Computed values

With HSE, we obtain for interstitial O near the a-Al₂O₃/a-InGaZn₄O₇ interface (depth of 2.5 Å in amorphous InGaZn₄O₇ from interface 2, 3 In neighbor(s) in charge state 0, 3 In neighbor(s) in charge state -2) (remark: one site in one model; the glass itself may hold the carrier; includes a wider rearrangement of the stack; the defect moves or rebonds away from this site; not converged with the cell's size; this method missed its lab check) a defect level (0/-2) above EV of a-InGaZn₄O₇ of 1.89 eV, a separation between the amorphous InGaZn₄O₇ conduction-band edge and the 0/-2 trap level, EC − Et of 0.58 eV, a defect level (0/-2) above EV of a-Al₂O₃ of 2.06 eV and a separation between the amorphous Al₂O₃ conduction-band edge and the 0/-2 trap level, EC − Et of 3.38 eV.

With r²SCAN, we obtain for O-deficient site (V_O) with added H close to the a-HfO₂/a-InGaZn₄O₇ interface (d_int = 1.8 Å (in a-HfO₂, from interface #1)) (remark: one site in one model; a metastable level in HSE06; includes a wider rearrangement of the stack; the same calculation in HSE06 missed its lab check) a defect level (+2/+1) above EV of a-InGaZn₄O₇ of 0.41 eV.